Formula; Symmetry; Case; Theory; Remark; Result
amorphous indium-gallium oxide (3:1 In:Ga); -; O atom (neighbours In at 2.07 Å (which has 6 O), In at 2.07 Å (5 O), In at 2.11 Å (6 O)), defect-free, quenched sample 4; HSE06 ΔSCF on r2SCAN geometries; "not checked against measurements; a learned potential made the glass"; O 1s core-level shift (CLS) from the mean O binding energy in the pristine film -0.35 eV
amorphous indium-gallium oxide (1:5 In:Ga); -; "O atom (neighbours Ga at 1.93 Å (which has 6 O), Ga at 1.99 Å (5 O), Ga at 2.16 Å (5 O), Ga at 2.20 Å (3 O); 2.96 Å from the defect) at an O vacancy holding one H (charge -1; as H on metal; the missing O was bonded to 1 In and 3 Ga; nearest metals Ga at 1.5 Å, Ga at 2.1 Å, Ga at 2.1 Å, In at 2.3 Å and In at 3.5 Å)"; LAK ΔSCF on r2SCAN geometries; "not checked against measurements; a learned potential made the glass; metals trap two of the electrons, and in HSE06 such forms are almost never as stable as charge +1; without the cell's charged background, about 0.2 eV higher per unit of positive charge"; O 1s core-level shift (CLS) from the mean O binding energy in the pristine film -0.23 eV
a-InGaZnO (In:Ga:Zn = 1:1:4); -; "O atom (neighbours Ga at 1.87 Å (which has 4 O), Zn at 1.95 Å (4 O), Zn at 2.03 Å (5 O), Zn at 2.20 Å (5 O); 3.74 Å from the defect) at an O vacancy (charge +2; the missing O was bonded to 1 In, 1 Ga and 1 Zn; nearest metals Ga at 1.9 Å, In at 2.1 Å, Zn at 2.3 Å, Zn at 3.2 Å and Zn at 3.3 Å)"; HSE06 ΔSCF on r2SCAN geometries; "not checked against measurements; a learned potential made the glass; includes a lasting rearrangement of the glass; without the cell's charged background, about 0.2 eV higher per unit of positive charge"; O 1s core-level shift (CLS) from the mean O binding energy in the pristine film 0.68 eV
a-InGaZnO (In:Ga:Zn = 4:2:3); -; "O atom (neighbours Zn at 1.89 Å (which has 4 O), Zn at 1.96 Å (4 O), In at 2.05 Å (4 O), In at 2.62 Å (6 O); 1.84 Å from the defect) at an O vacancy (charge +2; the missing O was bonded to 2 In, 1 Ga and 1 Zn; nearest metals Zn at 2.0 Å, In at 2.2 Å, Ga at 2.3 Å, In at 2.6 Å and Zn at 3.1 Å)"; r2SCAN ΔSCF; "not checked against measurements; a learned potential made the glass; without the cell's charged background, about 0.2 eV higher per unit of positive charge"; O 1s core-level shift (CLS) from the mean O binding energy in the pristine film 0.55 eV
m-phase HfO2(010) film between TiN(001) contacts with 7.5 added oxygen atoms per square nanometer; -; "O atom (bonded to 1 Si at 1.73 Å and 3 Hf at 2.26 to 2.27 Å; bonded to the added Si; 4.4 Å into the monoclinic HfO2(010) from the electrode's outer plane) at Si on Hf's site (3.4 Å into the monoclinic HfO2(010) from the electrode's outer plane) in a stack"; r2SCAN ΔSCF; "atoms' shifts narrowly missed their lab check; one small model of the interface"; change in the same atom's O 1s binding energy on introducing the defect 1.23 eV
Si; -; H_{i}–O_{i}, charge -1, atom: O with 2 Si at 1.60 to 1.68 Å, part of the defect; PBEsol ΔSCF on r2SCAN geometries; "such values missed their lab check; one k-point can split like atoms by about 0.3 eV"; O 1s XPS chemical shift vs. interstitial O (q = 0) -0.90 eV
bare, unpassivated (110) NiAl; -; O atom (bonded to Mo, and to Al of the surface) of intact adsorbed MoOCl4, coverage 1.08 per nm²; r2SCAN ΔSCF on r2SCAN+rVV10 geometries; "not checked against measurements; may be in another magnetic state; at best metastable, as a reacted form is lower"; "O 1s XPS chemical shift referenced to O bonded to Mo in the free MoOCl4 molecule after addition of the adsorbate-free surface's work function -4.88 eV; O 1s initial-state shift vs. Mo-bound O in MoOCl4(g), adsorbate-free surface work function added -1.51 eV; screening term in ΔE_B(O 1s) relative to Mo-bound O in MoOCl4(g), with the adsorbate-free work function φ added to the Fermi-referenced E_B -3.37 eV"
La-doped HfO2/SiO2 bilayer on the Si(001) substrate; -; "O atom (bonded to 2 Si at 1.64 to 1.66 Å with an angle of 145°; 1.7 Å from the defect's centre; 0.1 Å into the Si from the Si/SiO2 interface at the channel's upper face) at a Si dangling bond (backed by two Si and one O) (charge 0; spin moment 1 μB; 0.5 Å into the Si from the Si/SiO2 interface at the channel's upper face) in a stack"; HSE06 ΔSCF; "atoms' shifts narrowly missed their lab check; one small model of the interface; the mean of any spin-split line; includes this model's interface dipole"; ΔE_B(O 1s) relative to the average inside the defect-free amorphous SiO2 on the upper channel surface -1.23 eV
InGaZnO4 in a low-density amorphous state at 4.75 g/cm³; -; "O atom (of a hydroxyl; neighbours Ga at 1.96 Å (which has 3 O), Ga at 2.17 Å (5 O), In at 2.22 Å (5 O); H at 1.002 Å; 1.0 Å from the defect) at an O vacancy holding two H (charge +2; as one H on metal and a hydroxyl; the missing O was bonded to 1 Ga and 2 Zn; nearest metals Ga at 1.8 Å, Zn at 2.5 Å, Zn at 2.8 Å, In at 3.1 Å and Ga at 3.7 Å)"; LAK ΔSCF on r2SCAN geometries; "a learned potential made the glass; without the cell's charged background, about 0.2 eV higher per unit of positive charge"; O 1s core-level shift (CLS) from the mean O binding energy in the pristine film 2.20 eV
ZnO; -; F_{O}–V_{O}, charge +1, atom: O with 4 Zn at 1.93 to 2.00 Å, 3.1 Å from the defect; HSE06 ΔSCF on r2SCAN geometries; such values missed their lab check; O 1s core-level binding energy shift from the defect-free crystal 0.46 eV
amorphous Al2O3 on amorphous In3GaZn2O8; -; "O atom (bonded to 1 Al at 1.90 Å and 2 In at 2.00 to 2.10 Å; 2.8 Å from the defect's centre; 0.6 Å into the amorphous In3GaZn2O8 from the interface) at an O vacancy with added F (charge +1; 2.6 Å into the amorphous In3GaZn2O8 from the interface) in a stack"; PBEsol ΔSCF on HSE06 geometries; "atoms' shifts narrowly missed their lab check; one small model of the interface"; "change in the same atom's O 1s binding energy on introducing the defect 0.62 eV; initial-state O 1s binding energy shift relative to the same atom in the defect-free structure 0.64 eV; final-state contribution to the O 1s core-level shift relative to the same atom without the defect -0.02 eV"
Si(001)–SiO2 interface model 2; -; "O atom (bonded to 2 Si at 1.62 to 1.64 Å with an angle of 137°; 2.7 Å from the defect's centre; 0.6 Å into the amorphous SiO2 from the interface) at interstitial H (charge +1; 1.9 Å into the Si from the interface) in a stack"; r2SCAN ΔSCF on HSE06 geometries; "atoms' shifts narrowly missed their lab check; one small model of the interface"; ΔBE(O 1s) vs. the interior mean of defect-free amorphous SiO2 0.01 eV
clean Rh(111) surface; -; "O atom (in MoO2; bonded to Mo) of the adsorbed product of the step MoO2Cl* → MoO2* + Cl* (earlier: MoO2Cl2 dissociates at its bond to Cl), coverage 1.01 per nm²"; r2SCAN ΔSCF on r2SCAN+rVV10 geometries; "not checked against measurements; the product may have lower forms"; "O 1s XPS chemical shift referenced to O bonded to Mo in the free MoO2Cl2 molecule after addition of the adsorbate-free surface's work function -4.30 eV; O 1s initial-state shift vs. Mo-bound O in MoO2Cl2(g), adsorbate-free surface work function added -1.43 eV; screening term in ΔE_B(O 1s) relative to Mo-bound O in MoO2Cl2(g), with the adsorbate-free work function φ added to the Fermi-referenced E_B -2.87 eV"
a-InGaZnO (In:Ga:Zn = 10:1:1); -; O atom (of those within 4 Å) whose 1s level changes most at an O vacancy (charge +2); LAK ΔSCF on r2SCAN geometries; "not checked against measurements; a learned potential made the glass; without the cell's charged background, about 0.2 eV higher per unit of positive charge; some sites aren't minima in HSE06; some sites include a lasting rearrangement of the glass"; "O 1s XPS binding-energy shift from the element's mean in the defect-free film (16-site average) 0.43 eV; lowest of 16 site-resolved oxygen 1s binding-energy shifts, with the oxygen mean in the defect-free film taken as zero -0.27 eV; O 1s binding energy minus its mean over O atoms in the defect-free film, highest of 16 sites 1.16 eV; ΔE_B(O 1s) averaged over the 3 sites with a first coordination shell of 3 In and 1 Zn, measured from the mean O value in the film without defects 0.45 eV; ΔE_B(O 1s) relative to the O average in the defect-free film (mean of the 6 sites coordinated to 4 In) 0.31 eV"
Ru(0001) fully covered with fcc-site H; -; "O atom (in C4H10AlO; bonded to C and Al, and to Ru of the surface) of reacted AlMe2(OiPr) (split into C4H10AlO (on Ru) and CH4 (with H from the slab, with no bond to the surface)), coverage 0.99 per nm²"; PBEsol ΔSCF on r2SCAN+rVV10 geometries; "not checked against measurements; other products may be lower"; core-level O 1s binding-energy shift (relative to O bonded to C and Al in gaseous AlMe2(OiPr), after adding the adsorbate-free surface's work function) -1.00 eV
hydroxylated α-cristobalite SiO2(101) (single silanols, 4.9 OH/nm²); -; "O atom (in ClH3MoO3; bonded to H and Mo; accepting an H bond from O; one of 2 alike) of the adsorbed product of the step O-MoCl2(OH)2* + H2O → O-MoCl(OH)3* + HCl (earlier: MoCl5 binds at O-H and loses Cl as HCl, then H2O replaces the grafted group's Cl with OH, releasing HCl (twice)), coverage 0.61 per nm²"; PBEsol ΔSCF on r2SCAN+rVV10 geometries; "not checked against measurements; the product may have lower forms"; O 1s binding energy shift relative to O bonded to 2 H in gas-phase H2O -2.53 eV
clean Ir(111) surface; -; "O atom (bonded to C, and to Ir of the surface; accepting an H bond from O) of intact adsorbed acetylacetone (enol), coverage 0.98 per nm²"; PBEsol ΔSCF on r2SCAN+rVV10 geometries; not checked against measurements; core-level O 1s binding-energy shift (relative to O bonded to C in gaseous Hacac, after adding the adsorbate-free surface's work function) -1.11 eV
amorphous gallium-zinc oxide (5:1 Ga:Zn); -; hydroxyl's O at interstitial H (charge +1); r2SCAN ΔSCF; "a learned potential made the glass; without the cell's charged background, about 0.2 eV higher per unit of positive charge; some sites include a lasting rearrangement of the glass"; "O 1s XPS binding-energy shift from the element's mean in the defect-free film (8-site average) 1.28 eV; lowest of 8 site-resolved oxygen 1s binding-energy shifts, with the oxygen mean in the defect-free film taken as zero 0.77 eV; O 1s binding energy minus its mean over O atoms in the defect-free film, highest of 8 sites 1.72 eV"
α-Al2O3; R-3c, No. 167; N_{O}–V_{O}, charge -1, atom: O with 4 Al at 1.83 to 2.02 Å, 2.6 Å from the defect; HSE06 ΔSCF on r2SCAN geometries; such values missed their lab check; O 1s core-level binding energy shift from the defect-free crystal -0.67 eV
monoclinic-phase (001) HfO2 on top of a-SiO2; -; "O atom (bonded to 1 Si at 1.67 Å and 2 Hf at 2.10 to 2.11 Å; 2.3 Å from the defect's centre; 0.3 Å into the monoclinic HfO2 from the interface) at an O vacancy (charge +1; spin moment 1 μB; 2.6 Å into the monoclinic HfO2 from the interface) in a stack"; PBEsol ΔSCF on HSE06 geometries; "atoms' shifts narrowly missed their lab check; one small model of the interface; the mean of any spin-split line"; ΔE_B(O 1s) relative to the average inside defect-free monoclinic HfO2 1.03 eV
OH-terminated m-HfO2(-111) (terminal OH: 2.3 nm⁻², bridging OH: 2.3 nm⁻²); -; O atom (bonded to C, and to Hf of the surface) of intact adsorbed HCOOH, coverage 0.76 per nm²; PBEsol ΔSCF on r2SCAN+rVV10 geometries; "not checked against measurements; at best metastable, as a reacted form is lower"; O 1s BE shift (reference: O attached to C in HCOOH vapor) -1.15 eV
diamond-cubic Ge; Fd-3m; interstitial F next to interstitial O, at the measured lattice, charge +1, atom: O with 2 Ge at 1.78 to 1.83 Å, part of the defect; HSE06 ΔSCF on r2SCAN geometries; "such values missed their lab check; one k-point can split like atoms by about 0.3 eV"; O 1s XPS chemical shift vs. interstitial O (q = 0) 0.68 eV
amorphous SiO2 on amorphous InGaZnO4; -; "O atom (bonded to 1 Si at 1.67 Å, 1 Ga at 2.04 Å and 1 In at 2.19 Å; 0.8 Å into the amorphous InGaZnO4 from the interface) in a stack"; r2SCAN ΔSCF on HSE06 geometries; "atoms' shifts narrowly missed their lab check; one small model of the interface"; O 1s binding energy shift relative to the average inside the amorphous InGaZnO4 0.61 eV
amorphous indium-zinc oxide (1:1 In:Zn); -; O atom (neighbours Zn at 1.93 Å (which has 5 O), Zn at 1.98 Å (4 O), Zn at 2.01 Å (4 O), In at 2.25 Å (6 O)), defect-free, quenched sample 3; LAK ΔSCF on r2SCAN geometries; "not checked against measurements; a learned potential made the glass"; O 1s core-level shift (CLS) from the mean O binding energy in the pristine film -0.13 eV